## bare Ru(0001) surface, reaction [C5H7O2]* + Ru(dmbd)(CO)3 → [C5H7O2]Ru(dmbd)(CO)2* + CO (Ru(dmbd)(CO)3 = tricarbonyl(2,3-dimethylbutadiene)ruthenium) at a full inhibitor layer of acetylacetone (enol) (bound by Hacac → C5H7O2* + ½ H2; 2.5 per nm²), less one molecule per cell,, surface cell area 1.57 nm², p = 10 Pa
transition-state theory on r²SCAN+rVV10 results
remark: not checked against measurements; a spectator ligand has slipped on or left its metal; from a constrained structure, not a true saddle; other bonds change too; the product can fall back, so it assumes a further step that takes 1 s; the products lie above the transition state; the top may be a constrained point on the way into the layer; with estimated vibrations
base-10 logarithm of the per-site net rate in s⁻¹ at 150 °C, assuming no competing reactions: 2.4
base-10 logarithm of the per-site net rate in s⁻¹ at 250 °C, assuming no competing reactions: 0.7
base-10 logarithm of the per-site net rate in s⁻¹ at 350 °C, assuming no competing reactions: -1.8

## methylated amorphous SiO2 (a model of SiOCH), with 2.8 Si-CH3 and 1.4 OH per nm², reaction O-H* + Si2Cl6 → O-Si(SiCl3)Cl2* + HCl, 1.45 nm² cell, gas at 10 Pa
transition-state theory on HSE06-D3(BJ)//r²SCAN+rVV10 results
remark: r2SCAN+rVV10 missed its lab check on sticking probabilities; one patch of a glass that a learned potential made; the slab may have a lower form
base-10 logarithm of the per-site net rate in s⁻¹ at 150 °C, assuming no competing reactions: -4.5
base-10 logarithm of the per-site net rate in s⁻¹ at 250 °C, assuming no competing reactions: -4.0
base-10 logarithm of the per-site net rate in s⁻¹ at 350 °C, assuming no competing reactions: -3.7
base-10 logarithm of the per-site net rate in s⁻¹ at 450 °C, assuming no competing reactions: -3.4